DFT results

ZrO$_2$:Gd (Pca2₁, 6.25% cation-site substitution, 1.56% of O sites vacant for charge balance) ((111) film, 0% biaxial strain, one Zr$_{30}$Gd$_2$O$_{63}$ SQS) was studied in r2SCAN (remark: not checked against measurements), where its direction-averaged clamped-strain static permittivity equals 27.3, its ε$_{zz}$^S (static, z along the film normal) equals 26.5, its average ion-clamped dielectric constant ε$_∞$ equals 4.95, its κ along the long axis a (static, fixed strain) equals 21.8, its strain-clamped static dielectric constant ε$_{bb}$ equals 28.1 and its clamped static relative permittivity along the polar axis c equals 31.9.
Au_3/CH$_3$–Si(111) (one CH$_3$ on each top-layer Si atom) (lowest-energy structure found, unreacted with the surface) was studied in rev-vdW-DF2 (remark: the same calculation in r2SCAN+rVV10 missed its lab check; may include a change of the surface itself), where its −E$_{form}$ per atom of the adsorbed cluster, relative to isolated adatoms (positive = stable) equals 1.12 eV, its detachment energy of one atom to an isolated adatom equals 1.21 eV, its formation energy per metal atom (reference: bulk metal) equals 1.82 eV and its cohesive energy per atom of the adsorbed cluster, including its bonding to the surface, vs. free atoms (positive = bound) equals 1.55 eV.